First-principles data

compound, symmetry, functional, result
Sc5SbTe4, R-3m, DFT (r2SCAN), energy width of the hyperbolic regime 0.00 eV; C*ab 10; L* value 59; CIELAB red–green component 9; yellowness (b*) -3; smallest principal plasma frequency ħω_p 2.80 eV
Nd5Co2O12, C2/m, DFT (r2SCAN), energy width of the hyperbolic regime 0.00 eV; C*ab 5; L* value 52; CIELAB red–green component -1; yellowness (b*) -5; fraction of incident solar radiation absorbed by a flat surface 79 %
HfTe5, Cmcm, DFT (r2SCAN), energy width of the hyperbolic regime 0.00 eV; C*ab 8; L* value 71; CIELAB red–green component 1; yellowness (b*) 7; fraction of incident solar radiation absorbed by a flat surface 52 %
Mo4N3, "Imm2, #44", DFT (r2SCAN), energy width of the hyperbolic regime 0.00 eV; C*ab 4; L* value 78.5; CIELAB red–green component -1; yellowness (b*) 4; smallest principal plasma frequency ħω_p 3.10 eV
Ni5SbZn2, "Cmmm, #65", DFT (r2SCAN), energy width of the hyperbolic regime 0.00 eV; C*ab 11; L* value 79; CIELAB red–green component 2; yellowness (b*) 11; smallest principal plasma frequency ħω_p 3.16 eV
BNbRu, "Pmma, #51", DFT (r2SCAN), energy width of the hyperbolic regime 0.00 eV; C*ab 1; L* value 80.4; CIELAB red–green component 1; yellowness (b*) 0.0; ratio of the second-largest to the largest principal plasma energy 0.54
C3Ta2Zr, "P-3m1, #164", DFT (r2SCAN), energy width of the hyperbolic regime 0.00 eV; C*ab 24; L* value 66; CIELAB red–green component 19; yellowness (b*) 15; smallest principal plasma frequency ħω_p 6.28 eV
BRe2W, "Cmcm, #63", DFT (r2SCAN), energy width of the hyperbolic regime 0.00 eV; C*ab 5; L* value 79.7; CIELAB red–green component 1; yellowness (b*) 5; smallest principal plasma frequency ħω_p 3.82 eV
Ru3W, "P63/mmc, #194", DFT (r2SCAN), energy width of the hyperbolic regime 0.00 eV; C*ab 1; L* value 83; CIELAB red–green component -1; yellowness (b*) 0.0; smallest principal plasma frequency ħω_p 5.01 eV
BiNbTi2, "P42/mmc, #131", r2SCAN+rVV10, energy width of the hyperbolic regime 0.00 eV; C*ab 4; L* value 79; CIELAB red–green component 1; yellowness (b*) 4; smallest principal plasma frequency ħω_p 3.01 eV
Y2NiB10, Pbam, DFT (r2SCAN), energy width of the hyperbolic regime 0.00 eV; C*ab 7; L* value 70; CIELAB red–green component 0.00; yellowness (b*) 6.5; smallest principal plasma frequency ħω_p 2.71 eV
CCo3Sc, "Pm-3m, #221", DFT (r2SCAN), energy width of the hyperbolic regime 0.00 eV; C*ab 4; L* value 75.3; CIELAB red–green component 3; yellowness (b*) 2; smallest principal plasma frequency ħω_p 3.31 eV
hexagonal yttrium disilicide, -, DFT (r2SCAN), energy width of the hyperbolic regime 0.00 eV; C*ab 4; L* value 87; CIELAB red–green component 0.00; yellowness (b*) 4; smallest principal plasma frequency ħω_p 5.33 eV
As2PtSr2, "Immm, #71", DFT (r2SCAN), energy width of the hyperbolic regime 0.00 eV; C*ab 6; L* value 67.3; CIELAB red–green component 4; yellowness (b*) -5; fraction of incident solar radiation absorbed by a flat surface 60 %
B2Co2N3Y3, "I4/mmm, #139", DFT (r2SCAN), energy width of the hyperbolic regime 0.00 eV; C*ab 3; L* value 67; CIELAB red–green component 0.00; yellowness (b*) 3; smallest principal plasma frequency ħω_p 1.94 eV
Bi2Te, "P-3m1, #164", r2SCAN+rVV10, energy width of the hyperbolic regime 0.00 eV; C*ab 4; L* value 88; CIELAB red–green component -3; yellowness (b*) -3; fraction of incident solar radiation absorbed by a flat surface 34 %
NbW, Cmmm, DFT (r2SCAN), energy width of the hyperbolic regime 0.00 eV; C*ab 2; L* value 80.7; CIELAB red–green component 1; yellowness (b*) 2; smallest principal plasma frequency ħω_p 8.03 eV
Ga3NdPt, "I-4m2, #119", DFT (r2SCAN), energy width of the hyperbolic regime 0.00 eV; C*ab 7; L* value 74; CIELAB red–green component 2; yellowness (b*) -7; smallest principal plasma frequency ħω_p 5.01 eV
CuLaSi, "P63/mmc, #194", DFT (r2SCAN), energy width of the hyperbolic regime 0.00 eV; C*ab 4; L* value 70; CIELAB red–green component 4; yellowness (b*) 0.0; smallest principal plasma frequency ħω_p 1.40 eV
AsBi3In4, "P-43m, #215", r2SCAN+rVV10, energy width of the hyperbolic regime 0.00 eV; C*ab 0.0; L* value 68; CIELAB red–green component 0.00; yellowness (b*) 0.0; fraction of incident solar radiation absorbed by a flat surface 57 %
merenskyite (palladium ditelluride), -, DFT (r2SCAN), energy width of the hyperbolic regime 0.00 eV; C*ab 3; L* value 91; CIELAB red–green component -1; yellowness (b*) 3; smallest principal plasma frequency ħω_p 5.29 eV
GaLaSn, "Cmcm, #63", DFT (r2SCAN), energy width of the hyperbolic regime 0.00 eV; C*ab 4; L* value 74; CIELAB red–green component 3; yellowness (b*) -2.5; smallest principal plasma frequency ħω_p 2.05 eV
LiNiZn3, "Cmcm, #63", DFT (r2SCAN), energy width of the hyperbolic regime 0.00 eV; C*ab 7; L* value 77.7; CIELAB red–green component 6; yellowness (b*) -3; smallest principal plasma frequency ħω_p 6.47 eV
Pt2InGa, Pmmn, DFT (r2SCAN), energy width of the hyperbolic regime 0.00 eV; C*ab 2; L* value 77; CIELAB red–green component 0.00; yellowness (b*) 2; smallest principal plasma frequency ħω_p 4.83 eV